First-principles data

At the r2SCAN+rVV10//rev-vdW-DF2 level, the reaction Ru(Me-amd)* + O* → Ru(CH3NC(CH3)NCH2)* + OH* on Ru(0001) (Me-amd: N,N'-dimethylacetamidinate) (remark: the same calculation in rev-vdW-DF2 missed its lab check; the barrier may be too low, as DFT didn't follow the whole path) shows an activation barrier with respect to the separately adsorbed reactants of 1.92 eV.
According to rev-vdW-DF2, the surface reaction between MoCl4* and BH2* giving MoCl3* and BH2Cl* on molybdenum (321) (remark: this method missed its lab check; the barrier may be too low, as DFT didn't follow the whole path; a much lower path may exist; only an estimate, as no saddle converged; a reactant or product has no intact minimum) has an activation barrier with respect to the separately adsorbed reactants of 2.00 eV.